DFT results

With DFT-LDA, we obtain for a 2D slab of HfPtSe₂Te₂ (in-plane εxx = εyy = +1.5%) (remark: doubtful: the gap is so narrow that the bands may be inverted) a reciprocal of the direction-averaged inverse hole effective mass of 0.539 m_0.
Calculations on CdSn₂O₃ (space group C2/m, No. 12) (uniaxial [010] strain of +1.2%) with GGA-PBEsol yield a reciprocal of the direction-averaged inverse hole effective mass of 1.475 m_0.
Calculations on Cd₂BVO₆ (space group R3, No. 146) with r2SCAN meta-GGA (remark: doubtful) yield a reciprocal of the direction-averaged inverse hole effective mass of 2.595 m_0.
Calculations on Zn₂NBr (space group Pnma, No. 62) ((100) plane strained biaxially by -1.2%) with GGA-PBE (remark: doubtful) yield a reciprocal of the direction-averaged inverse hole effective mass of 1.111 m_0.
Calculations on In₃Ga₃P₅As (space group P3m1, No. 156) with r2SCAN meta-GGA yield a reciprocal of the direction-averaged inverse hole effective mass of 0.200 m_0.
With PBEsol+D3, we obtain for γ-copper iodide a reciprocal of the direction-averaged inverse hole effective mass of 0.408 m_0. In experiments on it, the hole mass is 1.4 m_e (from emission band temperature shift, exciton-electron collision emission).
With GGA-PBE, we obtain for YInB₂N₄ (space group Cm, No. 8) (remark: doubtful) a reciprocal of the direction-averaged inverse hole effective mass of 1.268 m_0.
Calculations on CdZnP₂S₆ (space group C2, No. 5) ((001) plane strained biaxially by -2%) with PBE+D3(BJ) yield a reciprocal of the direction-averaged inverse hole effective mass of 0.784 m_0, an elastic strain energy of 7.902 meV atom⁻¹ and an average in-plane stress (tensile positive) of -3.035 GPa.
With PW91, we obtain for ZnBeSeTe (space group P3m1, No. 156) a reciprocal of the direction-averaged inverse hole effective mass of 0.325 m_0.
With GGA-PBEsol, we obtain for CuTaO₃ (space group R-3c, No. 167) (remark: doubtful) a reciprocal of the direction-averaged inverse hole effective mass of 2.616 m_0.
With GGA-PBEsol, we obtain for BaSrHf₂O₆ (space group P4/mmm, No. 123) (remark: doubtful) a reciprocal of the direction-averaged inverse hole effective mass of 1.215 m_0.
With revPBE+D3(BJ), we obtain for Ge2N2O (space group Cmc21) (-3% biaxial strain in the (010) plane, other dimensions held) a reciprocal of the direction-averaged inverse hole effective mass of 1.635 m_0, an elastic strain energy of 16.62 meV atom⁻¹ and an average in-plane stress (tensile positive) of -6.969 GPa.